Simulation summary

DFT (PBE) run on BeSO4 (space group #82) finished: calculated density = 2.36 g cm⁻³, decomposition energy (negative if stable) = -190 meV/atom, cohesive energy of the solid = 5.03 eV/atom [expt.: density = 2.44 g/cm³ (α, tetragonal)]
DFT (PBEsol) run on HfTaGaC (space group R3m) (remark: metallic, and in good metals electrons carry most of the heat) finished: Debye sound velocity = 3.09 km/s, highest acoustic velocity v_max over all propagation directions = 5.52 km/s, minimum sound velocity over all directions = 2.31 km/s, polycrystalline acoustic impedance = 61.6 MRayl, amorphous limit of the lattice thermal conductivity at 300 K from the Cahill model = 0.88 W/(m K)
DFT (r2SCAN) run on Zn2Fe2NaAs3 (space group #13) finished: enthalpy of formation = -0.26 eV/atom
DFT (r2SCAN) run on NaNiSn (space group Cmcm) finished: calculated density = 5.27 g cm⁻³, cohesive energy of the solid = 3.09 eV/atom, density of states at the Fermi energy = 0.474 per eV per atom
DFT (PBE) run on Mn2Y5O12 (space group #12) finished: calculated density = 5.11 g cm⁻³, decomposition energy (negative if stable) = -10 meV/atom, cohesive energy of the solid = 6.43 eV/atom, density of states at the Fermi energy = 0.42 per eV per atom
hybrid DFT (HSE06) run on Cs3AuC4 (space group I4/mmm) finished: calculated direct band gap = 3.23 eV, calculated density = 3.78 g cm⁻³, decomposition energy (negative if stable) = 367 meV/atom
r²SCAN+rVV10 run on BiGdI6 (space group #163) finished: net magnetic moment μ = 0.88 μB/atom
DFT (PBE) run on Rh9Sb10 (space group #12) finished: volume per atom = 20.3 Å³/atom